| Formula | System | Method | Remark | Result |
|---|---|---|---|---|
| gaseous As(tBu)⁺ | rearranged, cation of: (tert-butyl)arsenic | ωB97M-V//ωB97X-D3(BJ) | - | lowest-energy spin multiplicity 2 |
| gaseous Co(SiH3)(CO)2 | - | ωB97M-V//ωB97X-D3(BJ) | a ground state's spin is unsure | 2S+1 (ground state) 3 |
| gaseous Mo(PMe3)2 | name: bis(trimethylphosphine)molybdenum | ωB97M-V//ωB97X-D3(BJ) | - | lowest-energy spin multiplicity 5 |
| gaseous MoMe5⁺ | rearranged, cation of: pentamethylmolybdenum | ωB97M-V//ωB97X-D3(BJ) | - | lowest-energy spin multiplicity 3 |
| gaseous Ir(hfac)(CO)2 | hfac: hexafluoroacetylacetonate | ωB97M-V//PBE0-D3(BJ) | - | ground-state 2S+1 1 |
| gaseous Cu(OMe)2⁺ | cation of: dimethoxocopper | ωB97M-V//ωB97X-D3(BJ) | a ground state's spin is unsure | lowest-energy spin multiplicity 3 |
| gaseous Mo(OB(OSiH3)2)Cl4 | - | ωB97M-V//ωB97X-D3(BJ) | - | 2S+1 (ground state) 2 |
| gaseous MoCl3(NCMe)⁺ | cation of: (acetonitrile)trichloromolybdenum | ωB97M-V//ωB97X-D3(BJ) | - | lowest-energy spin multiplicity 3 |